We ran r²SCAN+rVV10 shifted to the HSE06 gap on Na2TlBr5 [Cmcm, No. 63] and found that its refractive index at 589 nm (along a) is 2.06, its refractive index at 589 nm (along b) is 2.26 and its refractive index at 589 nm (along c) is 2.07.
We ran DFT (r2SCAN) on BaMg2Hf2O7 [I4/mmm] and found that its field gradient Vzz (Ba) is -4.09 ×10²¹ V/m², its field gradient's asymmetry (Ba) is 0.00, its quadrupole coupling size (Ba) is 23.4 MHz, its highest NQR line (Ba) is 11.7 MHz, its field gradient Vzz (Mg) is 1.17 ×10²¹ V/m² and its field gradient's asymmetry (Mg) is 0.00.
We ran DFT (r2SCAN) on Zn2Ga5Sn [Immm] and found that its field gradient Vzz (Zn) is -2.08 ×10²¹ V/m², its field gradient's asymmetry (Zn) is 0.90, its quadrupole coupling size (Zn) is 6.14 MHz, its highest NQR line (Zn) is 1.65 MHz, its field gradient Vzz (Sn) is 2.18 ×10²¹ V/m² and its field gradient's asymmetry (Sn) is 0.64.
We ran DFT (r2SCAN) on Ru2TaSi [I4/mmm] and found that its reflectance (450 nm) is 54 %, its reflectance (550 nm) is 50 %, its reflectance (633 nm) is 47 % and its reflectance (650 nm) is 47 %.